[RPBE//rev-vdW-DF2] reaction Ru(C2H5)Cp(CO)2* → RuCp(CO)2* + C2H5* on Ru(10-15) precovered with 8.9 NH per nm², 1.69 nm² cell: apparent activation barrier, referenced to the gas-phase reactant = 3.12 eV
[r²SCAN+rVV10//rev-vdW-DF2] the reaction SiH3CH3* → SiH2CH3* + H* on Co/Si-terminated CoSi(100) precovered with 3.2 Me-amd per nm², 1.56 nm² cell, Me-amd: N,N'-dimethylacetamidinate (remark: the same calculation in rev-vdW-DF2 missed its lab check on clean surfaces' barriers; the layer has a lower arrangement that the search missed; the slab's lower magnetic state isn't used): apparent activation barrier, referenced to the gas-phase reactant = -0.10 eV
[rev-vdW-DF2] reaction Rh(acac)(cod)* → Rh(cod)* + acac* on Rh(111) precovered with 7.6 O per nm², 1.57 nm² cell, acac: acetylacetonate, cod: 1,5-cyclooctadiene (remark: this method missed its lab check on clean surfaces' barriers; the layer has a lower arrangement that the search missed; the layer rearranges into a higher form than its reference, and a lower one may exist; the search may have missed a lower arrangement of the layer): apparent activation barrier, referenced to the gas-phase reactant = -0.70 eV
[RPBE//rev-vdW-DF2] decomposition of surface-bound Mo(CH₂CHCHCH₂)₃ to surface-bound Mo(CH₂CHCHCH₂)₂(CH₂CHCCH₂) and H on Mo(110) with 9.1 coadsorbed NH per nm², 1.75 nm² cell (remark: the layer has a lower arrangement that the search missed; any barrier to entering the layer is left out): apparent activation barrier, referenced to the gas-phase reactant = 1.46 eV
[r²SCAN+rVV10//rev-vdW-DF2] HCOOH* → HCO* + OH* on CH₂CHCH₂-precovered Ir(111) (2.9 CH₂CHCH₂/nm²), 1.03 nm² cell (remark: the same calculation in rev-vdW-DF2 missed its lab check on clean surfaces' barriers; any barrier to entering the layer is left out): apparent activation barrier, referenced to the gas-phase reactant = -0.65 eV
[rev-vdW-DF2] elementary step Al(N(CH₃)₂)3(ads) → Al(N(CH₃)₂)2(ads) + N(CH₃)₂(ads) on O-precovered RuAl(100) (Al termination, 16.1 O nm⁻²), 1.61 nm² cell (remark: this method missed its lab check on clean surfaces' barriers; the surface itself rearranges; counts from the reactant's rearranged layer; the top may be too high, as its layer is in a higher form than the reactant's; may include a further rebuilding of the surface; any barrier to entering the layer is left out; only an estimate, as no saddle converged): apparent activation barrier, referenced to the gas-phase reactant = -1.70 eV
[rev-vdW-DF2] MoF₅* → MoF₄* + F* step on Si-terminated Mo₃Si(110) at a CH₃ precoverage of 5.9 nm⁻², 1.35 nm² cell (remark: this method missed its lab check on clean surfaces' barriers; the surface itself rearranges; the layer rearranges into a higher form than its reference, and a lower one may exist; further bonds break past the saddle): apparent activation barrier, referenced to the gas-phase reactant = -1.67 eV, transition-state energy relative to that on the clean surface, both referenced to the gas phase = 1.02 eV
[optB88-vdW//rev-vdW-DF2] reaction PtCl2(CO)2* → PtCl2(CO)* + CO* on Si-terminated PtSi(011) (axes b < a < c) precovered with 2.5 H per nm², 1.58 nm² cell (remark: the same calculation in rev-vdW-DF2 missed its lab check on clean surfaces' barriers; a lower path, on which other bonds change too, may exist; any barrier to entering the layer is left out): apparent activation barrier, referenced to the gas-phase reactant = -1.57 eV
[RPBE//rev-vdW-DF2] the reaction SiH2Cl2* → SiHCl2* + H* on Si-terminated tetragonal WSi2(112) precovered with 6.4 Br per nm², 1.24 nm² cell (remark: the layer has a lower arrangement that the search missed; the barrier may be too high, as the path starts above the reactants' lowest state; the surface itself rearranges; the layer rearranges into a higher form than its reference, and a lower one may exist): apparent activation barrier, referenced to the gas-phase reactant = 2.64 eV
[optB88-vdW//rev-vdW-DF2] the reaction SiH2I2* → SiHI2* + H* on Si-terminated NiSi2(111) precovered with 1.7 PF3 per nm², 1.15 nm² cell (remark: the same calculation in rev-vdW-DF2 missed its lab check on clean surfaces' barriers; any barrier to entering the layer is left out): apparent activation barrier, referenced to the gas-phase reactant = -0.08 eV
[rev-vdW-DF2] SiHCl₂–H bond-breaking step SiH₂Cl₂* → SiHCl₂* + H* on Ni-terminated δ-Ni₂Si(100) (b < a < c) with 5.7 Cl nm⁻² preadsorbed, 1.05 nm² cell (remark: this method missed its lab check on clean surfaces' barriers): apparent activation barrier, referenced to the gas-phase reactant = -0.94 eV, transition-state energy relative to that on the clean surface, both referenced to the gas phase = 0.85 eV